First-principles data

BaBi3O4SeI in Pm | Meep, on r2SCAN with the gap of HSE06 | WGP extinction ratio at λ = 248 nm: 54.8 dB | transmittance of the wire-grid polarizer at 248 nm: 40 %